First-principles data

| Compound | Space group | Functional | Result |
|---|---|---|---|
| HfZrTiNb | P4mm, No. 99 | r²SCAN | calculated bandgap 0.00 eV |
| CsCu(BF4)2 | R-3, No. 148 | r²SCAN | average electron effective mass 0.72 m_0 |
| MoAlSi | P3212, No. 153 | r²SCAN | compression modulus 190 GPa |
| CoTe2I | P-1, No. 2 | r2SCAN+rVV10 | real part ε1 of the complex permittivity for 633 nm light 5.5; imaginary part of the dielectric function at 633 nm 15 |
| AgTaCl6 | R-3, No. 148 | r2SCAN + spin-orbit coupling | SOC-induced valence-band spin splitting 0.00 meV; valence-band linear Rashba/Dresselhaus spin-splitting coefficient 0.00 eV Å; energy separation of the spin-split conduction bands 0.00 meV; spin-splitting parameter α of the conduction band 0.00 eV Å |
| CdSbS2Cl | Pnma, No. 62 | r²SCAN | compression modulus 36 GPa |
| La6Ti2O5S8 | P21/m, No. 11 | r²SCAN | effective electron mass in the b direction 1.3 m_0; me*[100] 7.0 m_0 |
| FeAl3Si2 | I4cm, No. 108 | r²SCAN | compression modulus 127 GPa |
| Sr2Pt4Si2As | I-4m2, No. 119 | r²SCAN | volume 19.9 Å³ per atom |
| Sc4PdZn3 | P4/mmm, No. 123 | r²SCAN | formation energy from the elements -0.54 eV atom⁻¹ |
| C22H16F6N4O8S2U | P-1, No. 2 | r2SCAN + spin-orbit coupling | SOC-induced valence-band spin splitting 0.00 meV; valence-band linear Rashba/Dresselhaus spin-splitting coefficient 0.00 eV Å; energy separation of the spin-split conduction bands 0.00 meV; spin-splitting parameter α of the conduction band 0.00 eV Å |
| Cu6AuAl | P-6m2, No. 187 | r²SCAN | real part ε1 of the complex permittivity for 633 nm light -16; imaginary part of the dielectric function at 633 nm 11 |